{"compound": "antiperovskite Sc3InN", "method": "DFT (PBE)", "lowest zone-center optical phonon frequency (negative if imaginary) [cm-1]": 148.6}
{"compound": "Pb2TiNbO6", "space_group": "P4/mmm, no. 123", "method": "SevenNet-0 (machine-learned potential)", "lowest zone-center optical phonon frequency (negative if imaginary) [cm-1]": -90.35}
{"compound": "YNi2Ga2C", "space_group": "I4/mmm, no. 139", "method": "PET-OMat-S (machine-learned potential)", "lowest zone-center optical phonon frequency (negative if imaginary) [cm-1]": 86.56}
{"compound": "FePb2TaO6", "space_group": "Pmm2, no. 25", "method": "PET-OMat-S (machine-learned potential)", "lowest zone-center optical phonon frequency (negative if imaginary) [cm-1]": -38.95}
{"compound": "W2MoO9", "space_group": "Cmmm, no. 65", "method": "PET-MAD-S 1.6 (machine-learned potential)", "lowest zone-center optical phonon frequency (negative if imaginary) [cm-1]": -353.2}
{"compound": "EuPbS2", "space_group": "R-3m", "method": "SevenNet-0 (machine-learned potential)", "lowest zone-center optical phonon frequency (negative if imaginary) [cm-1]": 39.29}
{"compound": "LaBiAl2O6", "space_group": "R32, no. 155", "method": "MACE-MPA-0 (machine-learned potential)", "lowest zone-center optical phonon frequency (negative if imaginary) [cm-1]": -104.5}
{"compound": "CrCl3", "system": "sheet, +1.5% biaxial strain in its plane", "method": "SevenNet-l3i5 (machine-learned potential)", "lowest zone-center optical phonon frequency (negative if imaginary) [cm-1]": 107.7}